Simulation summary

rutile TiO2, clean (110) surface, ordered monolayer of the phosphonic acid C12H11O3P (R-PO(OH)2 → RPO3H* + H*, R = biphenyl-4-yl, H* on a surface anion), coverage 2.61 molecules nm⁻², 1 per surface cell | rev-vdW-DF2 (remark: this kind of calculation missed its lab check; sensitive to the slab's thickness) | monolayer thickness d between the uppermost atoms of the uncoated substrate and of the molecules, neglecting H: 6.9 Å
clean TiN(100) surface, ordered monolayer of the phosphonic acid C11H26NO3P (R-PO(OH)2 → RPO3H* + ½ H2, R = 11-aminoundecyl), coverage 4.48 molecules nm⁻², 2 per surface cell | rev-vdW-DF2 (remark: this kind of calculation missed its lab check) | monolayer thickness d between the uppermost atoms of the uncoated substrate and of the molecules, neglecting H: 15.0 Å
clean GaN(10-10) surface, ordered monolayer of the phosphonic acid C6H7O3P (R-PO(OH)2 → RPO3H* + H*, R = phenyl, H* on a surface anion), coverage 2.43 molecules nm⁻², 2 per surface cell | rev-vdW-DF2 (remark: this kind of calculation missed its lab check; protons moved, so the layer isn't quite the equation's product) | monolayer thickness d between the uppermost atoms of the uncoated substrate and of the molecules, neglecting H: 6.5 Å
bare Ir(111), ordered monolayer of the phosphonic acid C12H27O3P (R-PO(OH)2 → RPO3* + H2, R = dodecyl), 3.93 molecules per nm², 1 per cell | rev-vdW-DF2 (remark: this kind of calculation missed its lab check) | monolayer thickness d between the uppermost atoms of the uncoated substrate and of the molecules, neglecting H: 13.7 Å